Simulation summary

Calculations on the etch step (*O)3HfF + HF(g) → (*O)2HfF2···*OH (HF adding across the Hf-O back bond; Hf in place of the reacting Si atom) on α-cristobalite SiO₂(101) slab terminated by 4.9 single Si–OH groups per nm² of surface (simulation box with 1.63 nm² in-plane area) with transition-state theory on HSE06-D3(BJ)//r2SCAN+rVV10 with a ωB97M-V cluster correction (remark: r2SCAN+rVV10 missed its lab check on barriers; a lower path may exist) yield a log10 of the rate of crossing the barrier in s⁻¹ (from the gas at 1 Torr, per free site, 600 °C) of 4.7, a log10 of the rate constant of crossing the barrier in s⁻¹ (from the adsorbed state, 25 °C) of 5.1, a log10 of the rate constant of crossing the barrier in s⁻¹ (from the adsorbed state, 250 °C) of 8.5 and a log10 of the rate constant of crossing the barrier in s⁻¹ (from the adsorbed state, 600 °C) of 10.4.